DFT results

- monoclinic NiC₂N₂SeS (Cm), uniaxial [010] strain of -1.5%: rVV10 (remark: without LO-TO splitting) maximum zone-center phonon frequency (no LO-TO splitting) 2107 cm-1
- trigonal ZnCd₃Se₄ (P3m1): r2SCAN meta-GGA (remark: without LO-TO splitting) maximum zone-center phonon frequency (no LO-TO splitting) 221 cm-1
- Tl2SbBi (I-42d): DFT (PBEsol) (remark: without LO-TO splitting) maximum zone-center phonon frequency (no LO-TO splitting) 140 cm-1
- orthorhombic Cu₂GeS₃ (copper germanium sulfide) (Imm2), ε = -2.25% along [010], all other strain components zero: MACE-MPA-0 (machine-learned potential) (remark: without LO-TO splitting) maximum zone-center phonon frequency (no LO-TO splitting) 370 cm-1
- monoclinic Pb₂VI₆ (C2/m): DFT-LDA (remark: without LO-TO splitting) maximum zone-center phonon frequency (no LO-TO splitting) 207 cm-1
- rhombohedral WY₆O₁₂ (R3̄): PET-MAD-S 1.6 (machine-learned potential) (remark: without LO-TO splitting) maximum zone-center phonon frequency (no LO-TO splitting) 785 cm-1
- rhombohedral GaIn₄P₃As₂ (R3m): MACE-MPA-0 (machine-learned potential) (remark: without LO-TO splitting) maximum zone-center phonon frequency (no LO-TO splitting) 327 cm-1
- cubic Rh₃HfB (Pm3̄m): AM05 (remark: without LO-TO splitting) maximum zone-center phonon frequency (no LO-TO splitting) 608 cm-1